DFT results

| crystal | space group | functional | remark | result |
|---|---|---|---|---|
| ScZrTi2As2 | I4mm | DFT (PBEsol) | - | stiffness matrix element C33 262.2 GPa; stiffness matrix element C44 83.61 GPa; ν_VRH 0.256; longitudinal sound velocity vl (polycrystalline) 6.159 km s⁻¹; transverse sound velocity vt of the polycrystalline aggregate 3.528 km s⁻¹; Debye temperature ΘD from the average sound velocity 451.9 K |
| N6NbTi2Zr3 | P3m1, no. 156 | DFT (PBEsol) | - | stiffness matrix element C33 460.0 GPa; stiffness matrix element C44 211.8 GPa; ν_VRH 0.254; longitudinal sound velocity vl (polycrystalline) 8.495 km s⁻¹; transverse sound velocity vt of the polycrystalline aggregate 4.877 km s⁻¹; Debye temperature ΘD from the average sound velocity 731.0 K |
| Br6HfRb2 | I4/m, no. 87 | DFT (PBEsol) | - | stiffness matrix element C33 13.75 GPa; stiffness matrix element C44 4.79 GPa; ν_VRH 0.322; longitudinal sound velocity vl (polycrystalline) 1.954 km s⁻¹; transverse sound velocity vt of the polycrystalline aggregate 1.002 km s⁻¹; Debye temperature ΘD from the average sound velocity 104.0 K |
| Ni5InTe | P4/mmm | DFT (PBEsol) | - | stiffness matrix element C33 209.8 GPa; stiffness matrix element C44 66.53 GPa; ν_VRH 0.364; longitudinal sound velocity vl (polycrystalline) 4.908 km s⁻¹; transverse sound velocity vt of the polycrystalline aggregate 2.272 km s⁻¹; Debye temperature ΘD from the average sound velocity 318.0 K |
| CdCrF6Ga | P312, no. 149 | LDA+U | doubtful: it relaxed to a cell whose proportions differ from the given one's by over 8% | stiffness matrix element C33 30.64 GPa; stiffness matrix element C44 13.71 GPa; highest spin magnetic moment among all atomic sites 2.538 μB; ν_VRH 0.377; longitudinal sound velocity vl (polycrystalline) 3.589 km s⁻¹; transverse sound velocity vt of the polycrystalline aggregate 1.594 km s⁻¹ |
| AgAlO4Si | I-4, no. 82 | DFT (r2SCAN) | - | stiffness matrix element C33 107.0 GPa; stiffness matrix element C44 39.25 GPa; ν_VRH 0.319; longitudinal sound velocity vl (polycrystalline) 5.627 km s⁻¹; transverse sound velocity vt of the polycrystalline aggregate 2.904 km s⁻¹; Debye temperature ΘD from the average sound velocity 407.5 K |
| HfCuSn | P-6m2 | hybrid DFT (HSE06) | - | stiffness matrix element C33 178.5 GPa; stiffness matrix element C44 75.57 GPa; ν_VRH 0.265; longitudinal sound velocity vl (polycrystalline) 4.387 km s⁻¹; transverse sound velocity vt of the polycrystalline aggregate 2.482 km s⁻¹; Debye temperature ΘD from the average sound velocity 310.6 K |
| BaSb2Sr2 | P-3m1, no. 164 | DFT-LDA | - | stiffness matrix element C33 35.65 GPa; stiffness matrix element C44 20.92 GPa; ν_VRH 0.283; longitudinal sound velocity vl (polycrystalline) 3.372 km s⁻¹; transverse sound velocity vt of the polycrystalline aggregate 1.855 km s⁻¹; Debye temperature ΘD from the average sound velocity 183.6 K |
| AuNiTi4 | P4/mmm, no. 123 | DFT (PBEsol) | - | stiffness matrix element C33 181.7 GPa; stiffness matrix element C44 86.80 GPa; ν_VRH 0.326; longitudinal sound velocity vl (polycrystalline) 5.357 km s⁻¹; transverse sound velocity vt of the polycrystalline aggregate 2.721 km s⁻¹; Debye temperature ΘD from the average sound velocity 365.4 K |
| SrGaAlS4 | P4/nbm | Hartree-Fock | - | stiffness matrix element C33 121.8 GPa; stiffness matrix element C44 19.02 GPa; ν_VRH 0.242; longitudinal sound velocity vl (polycrystalline) 4.641 km s⁻¹; transverse sound velocity vt of the polycrystalline aggregate 2.706 km s⁻¹; Debye temperature ΘD from the average sound velocity 300.4 K |
| AuNaORb2 | P4/mmm, no. 123 | DFT (PBEsol) | - | stiffness matrix element C33 54.26 GPa; stiffness matrix element C44 11.26 GPa; ν_VRH 0.255; longitudinal sound velocity vl (polycrystalline) 2.825 km s⁻¹; transverse sound velocity vt of the polycrystalline aggregate 1.620 km s⁻¹; Debye temperature ΘD from the average sound velocity 176.5 K |
| RbLiWO4 | I-4 | DFT (PBEsol) | - | stiffness matrix element C33 23.00 GPa; stiffness matrix element C44 6.98 GPa; ν_VRH 0.280; longitudinal sound velocity vl (polycrystalline) 2.851 km s⁻¹; transverse sound velocity vt of the polycrystalline aggregate 1.576 km s⁻¹; Debye temperature ΘD from the average sound velocity 197.4 K |
| Zr2Ge | I4/mcm | DFT (PBEsol) | - | stiffness matrix element C33 243.5 GPa; stiffness matrix element C44 110.2 GPa; unscreened plasma energy averaged over polarisation directions 3.637 eV; Drude ħω_p (ab-plane component) 2.906 eV; ωp ∥ c 4.775 eV; bulk resistivity × MFP, directional mean 18.21 10⁻¹⁶ Ω m² |
| S3Se2Sn3Te | R3, no. 146 | rVV10 | - | stiffness matrix element C33 32.03 GPa; stiffness matrix element C44 8.51 GPa; ν_VRH 0.296 |
| V5RhZn2 | P-4m2 | DFT (PBEsol) | - | stiffness matrix element C33 372.5 GPa; stiffness matrix element C44 64.35 GPa; ν_VRH 0.323; longitudinal sound velocity vl (polycrystalline) 6.213 km s⁻¹; transverse sound velocity vt of the polycrystalline aggregate 3.174 km s⁻¹; Debye temperature ΘD from the average sound velocity 450.8 K |
| C2Si2VW3 | P3m1, no. 156 | DFT (PBEsol) | - | stiffness matrix element C33 355.3 GPa; stiffness matrix element C44 174.3 GPa; ν_VRH 0.316; longitudinal sound velocity vl (polycrystalline) 5.806 km s⁻¹; transverse sound velocity vt of the polycrystalline aggregate 3.014 km s⁻¹; Debye temperature ΘD from the average sound velocity 435.2 K |
| ZrPdGe | P63mc | DFT (PBEsol) | - | stiffness matrix element C33 201.8 GPa; stiffness matrix element C44 74.92 GPa; unscreened plasma energy averaged over polarisation directions 2.351 eV; Drude ħω_p (ab-plane component) 2.531 eV; ωp ∥ c 1.941 eV; bulk resistivity × MFP, directional mean 36.36 10⁻¹⁶ Ω m² |
| CHfInTa | P-6m2, no. 187 | hybrid DFT (HSE06) | - | stiffness matrix element C33 282.3 GPa; stiffness matrix element C44 112.5 GPa; ν_VRH 0.225; longitudinal sound velocity vl (polycrystalline) 5.082 km s⁻¹; transverse sound velocity vt of the polycrystalline aggregate 3.028 km s⁻¹; Debye temperature ΘD from the average sound velocity 393.2 K |
| ordered NbS1.25Se0.75 | P3m1, no. 156 | r2SCAN+D3(BJ) | - | stiffness matrix element C33 50.31 GPa; stiffness matrix element C44 6.26 GPa; ν_VRH 0.301 |
| O3RuSb | R3c, no. 161 | SOGGA11 | - | stiffness matrix element C33 214.8 GPa; stiffness matrix element C44 101.8 GPa; maximum zone-centre phonon frequency ω_max of the modelled cell 560.0 1/cm; ν_VRH 0.335; longitudinal sound velocity vl (polycrystalline) 5.604 km s⁻¹; transverse sound velocity vt of the polycrystalline aggregate 2.794 km s⁻¹ |
| Zr3V2Zn | P4/mmm | hybrid DFT (HSE06) | not the ground state; doubtful: it relaxed to a cell whose proportions differ from the given one's by over 8% | stiffness matrix element C33 170.2 GPa; stiffness matrix element C44 38.55 GPa; ν_VRH 0.324; longitudinal sound velocity vl (polycrystalline) 5.130 km s⁻¹; transverse sound velocity vt of the polycrystalline aggregate 2.620 km s⁻¹; Debye temperature ΘD from the average sound velocity 329.7 K |
| Al3Os4Si | P4/mmm, no. 123 | DFT (PBEsol) | - | stiffness matrix element C33 407.5 GPa; stiffness matrix element C44 144.4 GPa; ν_VRH 0.284; longitudinal sound velocity vl (polycrystalline) 5.687 km s⁻¹; transverse sound velocity vt of the polycrystalline aggregate 3.124 km s⁻¹; Debye temperature ΘD from the average sound velocity 439.0 K |
| GeS2Sc3 | P-3m1, no. 164 | DFT (PBEsol) | - | stiffness matrix element C33 148.0 GPa; stiffness matrix element C44 79.07 GPa; unscreened plasma energy averaged over polarisation directions 3.615 eV; Drude ħω_p (ab-plane component) 3.839 eV; ωp ∥ c 3.121 eV; bulk resistivity × MFP, directional mean 18.47 10⁻¹⁶ Ω m² |
| O6Ti5Zr | P-62m, no. 189 | DFT (PBEsol) | - | stiffness matrix element C33 425.2 GPa; stiffness matrix element C44 146.8 GPa; maximum zone-centre phonon frequency ω_max of the modelled cell 596.2 1/cm; alloy formation enthalpy from the P-62m parent compounds TiO and ZrO 25.78 meV/atom; ν_VRH 0.250; longitudinal sound velocity vl (polycrystalline) 8.541 km s⁻¹ |